First-principles data

BEEF-vdW on rev-vdW-DF2 geometries gives an ordered monolayer of the phosphonic acid C4H11O3P (R-PO(OH)2 → RPO3H* + ½ H2, R = butyl) on pristine Cu(100) (remark: not checked against measurements; a small difference, which magnifies errors; at one density or more, a proton has passed between the heads, so the equation gives their average form) a reaction energy per additional molecule as coverage goes from 4.51 to 5.26 nm⁻² (negative if favourable) of -1.0 eV. ωB97M-V//r2SCAN+rVV10 gives an inhibitor layer of (dimethylamino)trimethylsilane (bound by SiMe3(NMe2) + H* → SiC3H9* + C2H7N) on hydroxylated m-ZrO2(-111) surface (4.5 bridging OH/nm²) (surface cell area 1.33 nm²) (remark: r2SCAN+rVV10 missed its lab check on layers' densities and losses) a reaction energy per added molecule from 0 to 0.8 per nm² of -1.08 eV, a reaction energy per added molecule from 0.8 to 1.5 per nm² of -1.14 eV, a reaction energy per added molecule from 1.5 to 2.3 per nm² of -1.13 eV, a reaction energy per added molecule from 2.3 to 3 per nm² of -1.06 eV and a reaction energy per added molecule from 3 to 3.8 per nm² of 0.72 eV. ωB97M-V//r2SCAN+rVV10 predicts that an inhibitor layer of ethanol (bound by EtOH + OH* → C2H5O* + H2O) on amorphous WO3 with 4.1 OH per nm² (a model of tungsten's native oxide) (1.46 nm² cell) (remark: r2SCAN+rVV10 missed its lab check on layers' densities and losses; one patch of a glass that a learned potential made; this layer may not form) has a reaction energy per added molecule from 0 to 0.7 per nm² of -0.39 eV, a reaction energy per added molecule from 0.7 to 1.4 per nm² of -0.38 eV, a reaction energy per added molecule from 1.4 to 2 per nm² of -0.26 eV and a reaction energy per added molecule from 2 to 2.7 per nm² of -0.17 eV. RPBE//r2SCAN+rVV10 predicts that an inhibitor layer of 1,2,4-triazole (bound by triazole → C2H3N3*) on bare W(110) surface (surface cell area 1.48 nm²) (remark: r2SCAN+rVV10 missed its lab check on layers' densities and losses; sensitive to the site) has a reaction energy per added molecule from 0 to 0.7 per nm² of -3.46 eV, a reaction energy per added molecule from 0.7 to 1.3 per nm² of -3.07 eV, a reaction energy per added molecule from 1.3 to 2 per nm² of -2.83 eV, a reaction energy per added molecule from 2 to 2.7 per nm² of -2.26 eV and a reaction energy per added molecule from 2.7 to 3.4 per nm² of -1.06 eV. optB88-vdW on rev-vdW-DF2 geometries predicts that an ordered monolayer of the alkyne C10H18 (R-C≡CH → RCC* + ½ H2, R = octyl) on pristine Mo(110) (remark: not checked against measurements; a small difference, which magnifies errors) has a reaction energy per additional molecule as coverage goes from 3.58 to 4.09 nm⁻² (negative if favourable) of -3.6 eV and a reaction energy per additional molecule as coverage goes from 4.09 to 4.77 nm⁻² (negative if favourable) of -3.9 eV. r2SCAN+rVV10 on rev-vdW-DF2 geometries predicts that an ordered monolayer of the carboxylic acid C5H10O2 (R-COOH → RCOO* + H*, R = butyl, H* on a surface anion) on bare α-Al2O3(0001) (remark: not checked against measurements; a small difference, which magnifies errors; at one density or more, a surface atom has sunk, which raises the work function, and another form may be as low) has a reaction energy per additional molecule as coverage goes from 2.56 to 3.41 nm⁻² (negative if favourable) of -2.1 eV and a reaction energy per additional molecule as coverage goes from 3.41 to 5.11 nm⁻² (negative if favourable) of -2.4 eV. rev-vdW-DF2//r2SCAN+rVV10 gives an inhibitor layer of pentanenitrile (bound by BuCN → C5H8N* + ½ H2) on bare Ru(0001) surface (surface cell area 1.57 nm²) (remark: r2SCAN+rVV10 missed its lab check on layers' densities and losses) a reaction energy per added molecule from 0 to 0.6 per nm² of -1.51 eV, a reaction energy per added molecule from 0.6 to 1.3 per nm² of -1.39 eV, a reaction energy per added molecule from 1.3 to 1.9 per nm² of -1.17 eV, a reaction energy per added molecule from 1.9 to 2.5 per nm² of -0.89 eV and a reaction energy per added molecule from 2.5 to 3.2 per nm² of 0.57 eV. optB88-vdW//r2SCAN+rVV10 gives an inhibitor layer of pivalic acid (bound by tBuCOOH → C5H9O2* + ½ H2) on clean TiN(100) (surface cell area 1.78 nm²) (remark: r2SCAN+rVV10 missed its lab check on layers' densities and losses; its electronic state is in doubt) a reaction energy per added molecule from 3.4 to 3.9 per nm² of -0.85 eV and a reaction energy per added molecule from 3.9 to 4.5 per nm² of 0.36 eV. BEEF-vdW on rev-vdW-DF2 geometries predicts that an ordered monolayer of the alcohol C4H10O (R-OH → RO* + H*, R = butyl, H* on a surface anion) on bare (101)-oriented anatase TiO2 substrate (remark: not checked against measurements; a small difference, which magnifies errors; at one density or more, protons moved, so the layer isn't quite the equation's product) has a reaction energy per additional molecule as coverage goes from 2.58 to 3.45 nm⁻² (negative if favourable) of -1.0 eV and a reaction energy per additional molecule as coverage goes from 3.45 to 5.17 nm⁻² (negative if favourable) of -0.6 eV. rev-vdW-DF2 gives an ordered monolayer of the phosphonic acid C11H25O4P (R-PO(OH)2 → RPO3H* + H*, R = 11-hydroxyundecyl, H* on a surface anion) on unmodified HfO2(-111) in the monoclinic phase (remark: not checked against measurements; a small difference, which magnifies errors; at one density or more, a proton has passed between the heads, so the equation gives their average form; at one density or more, protons moved, so the layer isn't quite the equation's product) a reaction energy per additional molecule as coverage goes from 2.29 to 4.58 nm⁻² (negative if favourable) of -2.8 eV. r2SCAN+rVV10 gives an inhibitor layer of butanethiol (bound by BuSH + NH2* → C4H9S* + NH3) on amorphous Si2N2O with surface coverages of 1.7 nm⁻² for NH2, 3.4 nm⁻² for OH and 3.4 nm⁻² for NH (surface cell area 1.18 nm²) (remark: this method missed its lab check on layers' densities and losses; one patch of a glass that a learned potential made; the slab has a lower form; this layer may not form) a reaction energy per added molecule from 0 to 0.8 per nm² of -0.38 eV. BEEF-vdW on rev-vdW-DF2 geometries gives an ordered monolayer of the thiol C8H18S (R-SH → RS* + H*, R = octyl, H* on a surface anion) on clean AlN(10-10) surface (remark: not checked against measurements; a small difference, which magnifies errors) a reaction energy per additional molecule as coverage goes from 2.59 to 3.24 nm⁻² (negative if favourable) of -3.7 eV and a reaction energy per additional molecule as coverage goes from 3.24 to 4.32 nm⁻² (negative if favourable) of -3.0 eV. BEEF-vdW on rev-vdW-DF2 geometries predicts that an ordered monolayer of the thiol C6HF5S (R-SH → RS* + ½ H2, R = pentafluorophenyl) on pristine Au(111) (remark: not checked against measurements; without the metal adatoms that real thiolates bind; without the herringbone reconstruction; a small difference, which magnifies errors) has a reaction energy per additional molecule as coverage goes from 2.75 to 3.43 nm⁻² (negative if favourable) of -0.6 eV and a reaction energy per additional molecule as coverage goes from 3.43 to 3.92 nm⁻² (negative if favourable) of 1.6 eV. r2SCAN+rVV10 gives an inhibitor layer of ethanol (bound by EtOH → C2H5O* + ½ H2) on bare Co(0001) surface (surface cell area 1.47 nm²) (remark: this method missed its lab check on layers' densities and losses) a reaction energy per added molecule from 0 to 0.7 per nm² of -1.08 eV, a reaction energy per added molecule from 0.7 to 1.4 per nm² of -1.17 eV, a reaction energy per added molecule from 1.4 to 2 per nm² of -0.92 eV, a reaction energy per added molecule from 2 to 2.7 per nm² of -1.01 eV, a reaction energy per added molecule from 2.7 to 3.4 per nm² of -0.75 eV and a reaction energy per added molecule from 3.4 to 4.1 per nm² of -1.24 eV. HSE06-D3(BJ)//r2SCAN+rVV10 predicts that an inhibitor layer of imidazole (bound by imidazole → imidazole*) on amorphous SiO2 film surface with an areal OH density of 4.1/nm² (surface cell area 1.45 nm²) (remark: r2SCAN+rVV10 missed its lab check on layers' densities and losses; one patch of a glass that a learned potential made; the slab has a lower form; this layer may not form) has a reaction energy per added molecule from 0 to 0.7 per nm² of -1.36 eV, a reaction energy per added molecule from 0.7 to 1.4 per nm² of -0.96 eV, a reaction energy per added molecule from 1.4 to 2.1 per nm² of -0.94 eV, a reaction energy per added molecule from 2.1 to 2.8 per nm² of -1.06 eV, a reaction energy per added molecule from 2.8 to 3.4 per nm² of -0.98 eV and a reaction energy per added molecule from 3.4 to 4.1 per nm² of -0.89 eV. r2SCAN+rVV10 predicts that an inhibitor layer of aniline (bound by aniline → C6H6N* + H*, opening a bond of the surface) on Si(100)-(2×1) with two H per dimer, one on each dimer atom (surface cell area 1.18 nm²) (remark: this method missed its lab check on layers' densities and losses; this layer may not form) has a reaction energy per added molecule from 0 to 0.8 per nm² of -0.59 eV, a reaction energy per added molecule from 0.8 to 1.7 per nm² of -0.95 eV, a reaction energy per added molecule from 1.7 to 2.5 per nm² of -0.40 eV and a reaction energy per added molecule from 2.5 to 3.4 per nm² of -0.51 eV. rev-vdW-DF2 gives an ordered monolayer of the phosphonic acid C6H6F9O3P (R-PO(OH)2 → RPO3H* + H*, R = 1H,1H,2H,2H-perfluorohexyl, H* on a surface anion) on bare Cu2O(111) (remark: not checked against measurements; a non-stoichiometric surface may be more stable; a small difference, which magnifies errors; at one density or more, includes a rearrangement of the surface; at one density or more, a proton has passed between the heads, so the equation gives their average form) a reaction energy per additional molecule as coverage goes from 2.15 to 3.23 nm⁻² (negative if favourable) of -2.5 eV. optB88-vdW//r2SCAN+rVV10 predicts that an inhibitor layer of aniline (bound by aniline → C6H6N* + H*, opening a bond of the surface) on 2×1 reconstruction of the Si0.5Ge0.5 (100) surface terminated with one hydrogen per dimerized atom (surface cell area 1.22 nm²) (remark: r2SCAN+rVV10 missed its lab check on layers' densities and losses; this layer may not form) has a reaction energy per added molecule from 0 to 0.8 per nm² of -0.66 eV, a reaction energy per added molecule from 0.8 to 1.6 per nm² of -0.93 eV, a reaction energy per added molecule from 1.6 to 2.4 per nm² of -0.44 eV and a reaction energy per added molecule from 2.4 to 3.3 per nm² of -0.54 eV.